Calculated properties

r2SCAN+rVV10 run on CsHg2AuBr8 (space group P-1) finished: n(Br 4p) per atom summed over filled states = 5.4, barycentre of the filled part of the Br 4p band referenced to the valence band edge Ev = -1.52 eV
r2SCAN+rVV10 run on La6FeAs2 (space group P-62m) finished: n(La 5d) per atom summed over filled states = 2.3, centre of gravity of the occupied La 5d states with respect to the Fermi energy = -1.74 eV, n(La 4f) per atom summed over filled states = 0.2, centre of gravity of the occupied La 4f states with respect to the Fermi energy = -1.35 eV, n(Fe 3d) per atom summed over filled states = 6.6, centre of gravity of the occupied Fe 3d states with respect to the Fermi energy = -2.57 eV
DFT (r2SCAN) run on Hf6CoAs2 (space group P-62m) finished: n(As 4p) per atom summed over filled states = 3.7, centre of gravity of the occupied As 4p states with respect to the Fermi energy = -4.15 eV
DFT (r2SCAN) run on Rh2NiAl (space group P4/mmm) finished: n(Rh 4d) per atom summed over filled states = 8.4, centre of gravity of the occupied Rh 4d states with respect to the Fermi energy = -3.05 eV, n(Ni 3d) per atom summed over filled states = 8.6, centre of gravity of the occupied Ni 3d states with respect to the Fermi energy = -2.35 eV, n(Al 3p) per atom summed over filled states = 2.1, centre of gravity of the occupied Al 3p states with respect to the Fermi energy = -4.27 eV
DFT (r2SCAN) run on Sc6GeSi2Se3 (space group C2/m) finished: n(Sc 3d) per atom summed over filled states = 1.8, centre of gravity of the occupied Sc 3d states with respect to the Fermi energy = -2.31 eV, n(Ge 4s) per atom summed over filled states = 1.5, centre of gravity of the occupied Ge 4s states with respect to the Fermi energy = -8.19 eV, n(Ge 4p) per atom summed over filled states = 3.4, centre of gravity of the occupied Ge 4p states with respect to the Fermi energy = -1.67 eV
r2SCAN+rVV10 run on RbDy2Cl7 (space group Pnma) finished: n(Rb 4p) per atom summed over filled states = 6.0, barycentre of the filled part of the Rb 4p band referenced to the valence band edge Ev = -8.33 eV, n(Dy 5d) per atom summed over filled states = 1.7, n(Cl 3p) per atom summed over filled states = 5.5, barycentre of the filled part of the Cl 3p band referenced to the valence band edge Ev = -1.33 eV
DFT (r2SCAN) run on Rb3Nd2TbO6 (space group C2/m) finished: n(Rb 4p) per atom summed over filled states = 5.9, barycentre of the filled part of the Rb 4p band referenced to the valence band edge Ev = -9.92 eV, n(Nd 5d) per atom summed over filled states = 1.3, barycentre of the filled part of the Nd 5d band referenced to the valence band edge Ev = -1.47 eV, n(Tb 5d) per atom summed over filled states = 1.3, barycentre of the filled part of the Tb 5d band referenced to the valence band edge Ev = -1.44 eV
r2SCAN+rVV10 run on C10H13NO3 (space group P-1) finished: n(C 2p) per atom summed over filled states = 2.8, barycentre of the filled part of the C 2p band referenced to the valence band edge Ev = -5.01 eV, n(H 1s) per atom summed over filled states = 0.6, barycentre of the filled part of the H 1s band referenced to the valence band edge Ev = -5.95 eV, n(O 2p) per atom summed over filled states = 4.9, barycentre of the filled part of the O 2p band referenced to the valence band edge Ev = -3.57 eV
DFT (r2SCAN) run on Gd2In (space group P63/mmc) finished: n(Gd 5d) per atom summed over filled states = 2.1, centre of gravity of the occupied Gd 5d states with respect to the Fermi energy = -1.23 eV, n(Gd 4f) per atom summed over filled states = 7.0, centre of gravity of the occupied Gd 4f states with respect to the Fermi energy = -5.42 eV, n(In 5s) per atom summed over filled states = 1.2, centre of gravity of the occupied In 5s states with respect to the Fermi energy = -5.33 eV
r2SCAN+rVV10 run on C12H13NO4 (space group P-1) finished: n(C 2p) per atom summed over filled states = 2.7, barycentre of the filled part of the C 2p band referenced to the valence band edge Ev = -5.21 eV, n(H 1s) per atom summed over filled states = 0.7, barycentre of the filled part of the H 1s band referenced to the valence band edge Ev = -5.82 eV, n(O 2p) per atom summed over filled states = 4.4, barycentre of the filled part of the O 2p band referenced to the valence band edge Ev = -4.07 eV
DFT (r2SCAN) run on Mn5Ga6 (space group C2/m) finished: n(Mn 3d) per atom summed over filled states = 5.7, centre of gravity of the occupied Mn 3d states with respect to the Fermi energy = -2.61 eV, n(Ga 4s) per atom summed over filled states = 1.2, centre of gravity of the occupied Ga 4s states with respect to the Fermi energy = -6.93 eV, n(Ga 4p) per atom summed over filled states = 2.4, centre of gravity of the occupied Ga 4p states with respect to the Fermi energy = -3.64 eV
DFT (r2SCAN) run on BaSn2O3 (space group Pnna) finished: n(O 2p) per atom summed over filled states = 5.1, barycentre of the filled part of the O 2p band referenced to the valence band edge Ev = -3.66 eV
DFT (r2SCAN) run on Ag6InBi (space group Pmm2) finished: n(Ag 4d) per atom summed over filled states = 9.8, centre of gravity of the occupied Ag 4d states with respect to the Fermi energy = -4.98 eV, n(In 5s) per atom summed over filled states = 1.4, centre of gravity of the occupied In 5s states with respect to the Fermi energy = -5.86 eV, n(In 5p) per atom summed over filled states = 2.7, centre of gravity of the occupied In 5p states with respect to the Fermi energy = -3.08 eV
DFT (r2SCAN) run on La2MgO4 (space group I4/mmm) finished: n(La 5d) per atom summed over filled states = 1.2, barycentre of the filled part of the La 5d band referenced to the valence band edge Ev = -2.12 eV, n(La 4f) per atom summed over filled states = 0.2, barycentre of the filled part of the La 4f band referenced to the valence band edge Ev = -1.34 eV, n(O 2p) per atom summed over filled states = 5.0, barycentre of the filled part of the O 2p band referenced to the valence band edge Ev = -1.59 eV
DFT (r2SCAN) run on Ti2TaMo (space group Immm) finished: n(Ti 3d) per atom summed over filled states = 2.9, centre of gravity of the occupied Ti 3d states with respect to the Fermi energy = -1.35 eV, n(Ta 5d) per atom summed over filled states = 4.0, centre of gravity of the occupied Ta 5d states with respect to the Fermi energy = -1.82 eV, n(Mo 4d) per atom summed over filled states = 5.5, centre of gravity of the occupied Mo 4d states with respect to the Fermi energy = -1.86 eV
DFT (r2SCAN) run on Ba2Au4In2Ga (space group I4/mmm) finished: n(Ba 5p) per atom summed over filled states = 6.0, centre of gravity of the occupied Ba 5p states with respect to the Fermi energy = -14.01 eV, n(Au 5d) per atom summed over filled states = 9.7, centre of gravity of the occupied Au 5d states with respect to the Fermi energy = -4.67 eV, n(In 5s) per atom summed over filled states = 1.5, centre of gravity of the occupied In 5s states with respect to the Fermi energy = -5.24 eV
DFT (r2SCAN) run on PdCu2Al4 (space group I4/mmm) finished: n(Pd 4d) per atom summed over filled states = 9.4, centre of gravity of the occupied Pd 4d states with respect to the Fermi energy = -4.84 eV, n(Cu 3d) per atom summed over filled states = 9.7, centre of gravity of the occupied Cu 3d states with respect to the Fermi energy = -4.29 eV, n(Al 3p) per atom summed over filled states = 2.4, centre of gravity of the occupied Al 3p states with respect to the Fermi energy = -4.13 eV
r2SCAN+rVV10 run on C5H16CdCl2O9P2 (space group P-1) finished: n(Cd 4d) per atom summed over filled states = 10, barycentre of the filled part of the Cd 4d band referenced to the valence band edge Ev = -5.51 eV, n(H 1s) per atom summed over filled states = 0.6, barycentre of the filled part of the H 1s band referenced to the valence band edge Ev = -4.64 eV, n(C 2p) per atom summed over filled states = 3.0, barycentre of the filled part of the C 2p band referenced to the valence band edge Ev = -3.98 eV
DFT (r2SCAN) run on GeO2 (space group C2/m) finished: n(Ge 4s) per atom summed over filled states = 0.6, barycentre of the filled part of the Ge 4s band referenced to the valence band edge Ev = -8.07 eV, n(Ge 4p) per atom summed over filled states = 0.9, barycentre of the filled part of the Ge 4p band referenced to the valence band edge Ev = -4.88 eV, n(O 2p) per atom summed over filled states = 5.0, barycentre of the filled part of the O 2p band referenced to the valence band edge Ev = -3.04 eV
r2SCAN+rVV10 run on SrTeO3·H2O (space group P21/c) finished: n(O 2p) per atom summed over filled states = 5.1, barycentre of the filled part of the O 2p band referenced to the valence band edge Ev = -2.19 eV
DFT (r2SCAN) run on Ca2CuIn6Sn2 (space group P4/mmm) finished: n(Sn 5s) per atom summed over filled states = 1.6, centre of gravity of the occupied Sn 5s states with respect to the Fermi energy = -6.88 eV, n(Sn 5p) per atom summed over filled states = 2.8, centre of gravity of the occupied Sn 5p states with respect to the Fermi energy = -2.59 eV
DFT (r2SCAN) run on Rh2CoSn (space group I4/mmm) finished: n(Rh 4d) per atom summed over filled states = 8.5, centre of gravity of the occupied Rh 4d states with respect to the Fermi energy = -2.96 eV, n(Co 3d) per atom summed over filled states = 7.6, centre of gravity of the occupied Co 3d states with respect to the Fermi energy = -2.54 eV, n(Sn 5s) per atom summed over filled states = 1.3, centre of gravity of the occupied Sn 5s states with respect to the Fermi energy = -8.88 eV
DFT (r2SCAN) run on Na4Np3VS8 (space group R-3m) finished: n(Np 6d) per atom summed over filled states = 2.1, n(Np 5f) per atom summed over filled states = 4.1, centre of gravity of the occupied Np 5f states with respect to the Fermi energy = -0.93 eV, n(V 3d) per atom summed over filled states = 3.7, centre of gravity of the occupied V 3d states with respect to the Fermi energy = -0.99 eV, n(S 3p) per atom summed over filled states = 4.8
r2SCAN+U run on CaMo2O2(PO4)2 (space group C2/c) finished: n(Mo 4d) per atom summed over filled states = 3.8, barycentre of the filled part of the Mo 4d band referenced to the valence band edge Ev = -4.17 eV, n(P 3p) per atom summed over filled states = 1.0, barycentre of the filled part of the P 3p band referenced to the valence band edge Ev = -7.37 eV, n(O 2p) per atom summed over filled states = 5.0, barycentre of the filled part of the O 2p band referenced to the valence band edge Ev = -4.88 eV